First-principles data

Compound & Symmetry & Functional & Result \\
\hline
BaCr2Te4 & C2/m & r2SCAN & density ρ 5.95 g/cc; energy relative to the most stable decomposition products 48 meV/atom; cohesive energy 3.47 eV atom⁻¹; density of states at the Fermi energy 0.30 per eV per atom \\
Mg3Mn2N4 & I4/mmm, No. 139 & r2SCAN & density ρ 4.18 g/cc; energy relative to the most stable decomposition products 237 meV/atom; cohesive energy 4.01 eV atom⁻¹; density of states at the Fermi energy 0.16 per eV per atom \\
MnBe3 & Pmm2 & r2SCAN & density ρ 3.77 g/cc; energy relative to the most stable decomposition products 19 meV/atom; cohesive energy 3.82 eV atom⁻¹; density of states at the Fermi energy 0.24 per eV per atom \\
Ba2GaSe3 & C2/m & r2SCAN & density ρ 4.59 g/cc; energy relative to the most stable decomposition products 37 meV/atom; cohesive energy 4.21 eV atom⁻¹ \\
Cu2FeHf & P-4m2, No. 115 & r2SCAN & density ρ 10.88 g/cc; energy relative to the most stable decomposition products 35 meV/atom; cohesive energy 4.86 eV atom⁻¹; density of states at the Fermi energy 0.49 per eV per atom \\
CdMnGeO4 & Pnma & r2SCAN+U+rVV10 & density ρ 5.58 g/cc; energy relative to the most stable decomposition products 1 meV/atom \\
GeS5Sr2Zn & P21/c, No. 14 & r2SCAN & density ρ 3.69 g/cc; energy relative to the most stable decomposition products 22 meV/atom; cohesive energy 4.10 eV atom⁻¹ \\
Ba3Bi4Zn3 & P63mc, No. 186 & r2SCAN & density ρ 6.82 g/cc; energy relative to the most stable decomposition products 117 meV/atom; cohesive energy 2.57 eV atom⁻¹ \\
Au4NiS3 & P2, No. 3 & r2SCAN+rVV10 & density ρ 10.01 g/cc; energy relative to the most stable decomposition products 162 meV/atom; cohesive energy 3.71 eV atom⁻¹ \\
Al4CoFe3 & I4/mmm, No. 139 & r2SCAN & density ρ 5.67 g/cc; energy relative to the most stable decomposition products 34 meV/atom; cohesive energy 4.42 eV atom⁻¹; density of states at the Fermi energy 0.20 per eV per atom \\
O6RuY2Zn & P21/m, No. 11 & r2SCAN & density ρ 5.88 g/cc; energy relative to the most stable decomposition products 69 meV/atom; cohesive energy 5.89 eV atom⁻¹ \\
MoN5Ta2 & P-1, No. 2 & r2SCAN & density ρ 8.73 g/cc; energy relative to the most stable decomposition products 200 meV/atom; cohesive energy 6.50 eV atom⁻¹; density of states at the Fermi energy 0.29 per eV per atom \\